r2SCAN meta-GGA gives the (100) face of NbPtB (space group Cmcm) (NbPtB termination above NbPtB) an E$_{vac}$ − E$_F$ of 4.61 eV. r2SCAN+rVV10 gives the (100) face of Ba$_7$Ga$_4$Sb$_9$ (space group Pmmn) (2 Sb termination above 2 Ba) an E$_{vac}$ − E$_F$ of 3.60 eV. r2SCAN meta-GGA gives the (100) face of Pd$_3$Te$_2$ (space group Cmcm) (Pd$_3$Te$_2$ termination above Pd$_3$Te$_2$) an E$_{vac}$ − E$_F$ of 4.71 eV. r2SCAN+rVV10 gives the (103) face of Ba$_2$Sc$_2$Bi$_2$S (space group I4/mmm) (a half-occupied layer of ScS termination above Bi) an E$_{vac}$ − E$_F$ of 3.17 eV.